Calculated properties

crystal, theory, remark, log10 of the desorption rate constant in s⁻¹ at 200 °C, log10 of the desorption rate constant in s⁻¹ at 300 °C, log10 of the desorption rate constant in s⁻¹ at 400 °C
CH3CH2CHCH2(ads) on Ir(100), detailed balance with unit sticking on rev-vdW-DF2, this method missed its lab check on binding energies, -0.9, 2.3, 4.5
CHCCCH(ads) on Rh(100), detailed balance with unit sticking on RPBE//rev-vdW-DF2, the same calculation in rev-vdW-DF2 missed its lab check on binding energies, -21.3, -14.4, -9.6
Al(C2H5)2(EtCp) adsorbed on Al-terminated NiAl(100), detailed balance with unit sticking on optB88-vdW//rev-vdW-DF2, "the same calculation in rev-vdW-DF2 missed its lab check on binding energies; an adsorbate's ring lies on the surface, and has nearly left its metal; some starts fell apart, so it may be short-lived", -11.7, -6.0, -2.1
cyclo[CH(SiCl3)CHCHCHCH]* on Si-terminated Mo5Si3(110), detailed balance with unit sticking on r2SCAN+rVV10//rev-vdW-DF2, the same calculation in rev-vdW-DF2 missed its lab check on binding energies, 0.5, 3.8, 6.0